Computed values

r2SCAN gives Ac4Tc6O19 (space group I23) a formation energy per atom of -2.5 eV/atom.
r²SCAN+rVV10 predicts that CaLa2MgN (space group P4/mmm, tetragonal) has a formation energy per atom of -0.7 eV/atom.
r²SCAN+U gives Tl5Pu3O12 (space group P-62m, hexagonal) a formation energy per atom of -1.9 eV/atom.
r2SCAN predicts that MnAuSn2 (space group P-3m1, trigonal) has a formation energy per atom of -0.1 eV/atom.
r2SCAN gives CaLaAg4Si4 (space group P4/mmm, tetragonal) a formation energy per atom of -0.4 eV/atom.
r2SCAN predicts that Mg2Ir5SnSi2 (space group P4/mbm, tetragonal) has a formation energy per atom of -0.5 eV/atom.
r2SCAN gives NiZn2 (space group P4/mmm, tetragonal) a formation energy per atom of -0.2 eV/atom.
r2SCAN predicts that Ca5Mg19Si12 (space group P-62m, hexagonal) has a formation energy per atom of -0.3 eV/atom.
r2SCAN predicts that Rb3Fe2H9 (space group P63/mmc, hexagonal) has a formation energy per atom of -0.1 eV/atom.
r2SCAN gives PuNi (space group Cmcm, orthorhombic) a formation energy per atom of -0.2 eV/atom.
r2SCAN predicts that PtAsSe (space group P213, cubic) has a formation energy per atom of -0.4 eV/atom.
r²SCAN+U gives Cs4Mn2PdF12 (space group I41/amd, tetragonal) a formation energy per atom of -2.8 eV/atom.
r2SCAN predicts that Sc3Fe4Si4 (space group Immm) has a formation energy per atom of -0.6 eV/atom.
r²SCAN+rVV10 predicts that 1T-VS2 (space group P-3m1) has a formation energy per atom of -1.0 eV/atom.
r2SCAN predicts that BaPd4Si4 (space group I4/m, tetragonal) has a formation energy per atom of -0.7 eV/atom.
r2SCAN predicts that Ti3BiTe (space group P21/m, monoclinic) has a formation energy per atom of -0.5 eV/atom.